First-principles data

Within r2SCAN, cleavage through a sheet of Bi on Cu sites in the (111) plane of Cu (space group Fm-3m) (9.04 Bi per nm² or 1 per 2 primitive cells of the plane, neutral cell, cut between atomic planes 2.06 Å apart, with Bi on the relaxed surface after cleaving) is found to have a Bader charge on Bi of 0.05 e, a closest Bi–Bi separation of 2.527 angstrom and a signed perpendicular distance Δz of Bi above the outermost atom of the host of 1.42 angstrom.
Within r2SCAN, Bi interstitial in a-La₂O₃ (charge +1, mean over cells) (remark: a learned potential made the glass; a saddle is unconfirmed) is found to have a Bader charge of Bi at the migration saddle point of 0.62 e, a net spin moment at the transition state of migration of 0.0 μB, a distance from Bi to its nearest atom at the transition state of migration of 2.13 angstrom and an E_strain(TS) of the amorphous host, migration of 3.98 eV.
An added Bi atom in Ta5N6 (space group P63/mcm) (having taken the site of one Ta, which it pushed off) was studied in r2SCAN, where its Bader charge on Bi equals 1.74 e, its magnetic moment on the Bi atom equals 0 μB, its V_rel equals 20.0 Å^3 and its closest Bi-N contact equals 2.19 angstrom.
Vacancy-assisted Bi migration in Al₃Ni₂ (space group P3̄m1) (on Al's site, paired with a vacancy of Al) was studied in r2SCAN (remark: in the lowest pair an atom of Ni has filled the Al vacancy and left its own site empty), where its Bader charge of Bi in the lowest-energy configuration equals -0.17 e, its m_Bi, lowest-energy state equals 0 μB, its relaxation volume Ω_rel of the lowest-energy state equals 1.2 Å^3, its shortest Bi–Ni interatomic distance in the most stable configuration equals 2.60 angstrom and its shortest Bi–Al interatomic distance in the most stable configuration equals 2.87 angstrom.
Bi solute atom at an Ag lattice site, coherent TB on (111), in elemental silver (space group Fm3̄m) was studied in r²SCAN (VASP), where its Bader charge on Bi at the site closest to the fault plane equals 0.2 e, its minimum Bi–Ag separation for the site nearest the fault plane equals 2.981 angstrom, its off-center displacement of Bi at the site closest to the fault plane equals 0.00 angstrom, its net atomic charge of Bi from Bader analysis, far from the fault equals 0.2 e, its d_min(Bi–Ag) far from the fault equals 2.981 angstrom and its off-center displacement of Bi far from the fault equals 0.00 angstrom.
Within r2SCAN, Bi on Si's site in NiSi (space group Pnma) is found to have a Bader charge on Bi of 0.39 e, a magnetic moment on the Bi atom of 0 μB, a V_rel of 15.0 Å^3, a closest Bi-Ni contact of 2.47 angstrom and a closest Bi-Si contact of 2.84 angstrom.
A Bi atom occupying a Ti lattice site in titanium disilicide (space group Fddd) was studied in r2SCAN, where its Bader charge on Bi equals 0.13 e, its magnetic moment on the Bi atom equals 0 μB, its V_rel equals 20.9 Å^3, its closest Bi-Si contact equals 2.80 angstrom and its closest Bi-Ti contact equals 3.21 angstrom.
A Bi atom occupying an Ir lattice site in iridium monosilicide (space group Pnma) was studied in r2SCAN, where its Bader charge on Bi equals 0.48 e, its magnetic moment on the Bi atom equals 0 μB, its V_rel equals 16.6 Å^3, its closest Bi-Si contact equals 2.72 angstrom and its closest Bi-Ir contact equals 2.77 angstrom.
Within r2SCAN, vacancy-assisted Bi migration in iridium dioxide (space group P4₂/mnm) (on Ir's site, paired with a vacancy of Ir) is found to have a net Bader charge of the Bi atom in the transition state of 2.28 e, a transition-state bismuth magnetic moment of 0 μB, a relaxation volume at the saddle point of 13.6 Å^3 and a closest Bi-O contact in the saddle-point configuration of 2.13 angstrom.
Within r2SCAN, vacancy-assisted Bi migration in molybdenum monocarbide (space group P6̄m2) (on C's site, paired with a vacancy of C) is found to have a net Bader charge of the Bi atom in the transition state of -0.22 e, a transition-state bismuth magnetic moment of 0 μB, a relaxation volume at the saddle point of 24.1 Å^3, a closest Bi-C contact in the saddle-point configuration of 2.35 angstrom and a closest Bi-Mo contact in the saddle-point configuration of 2.37 angstrom.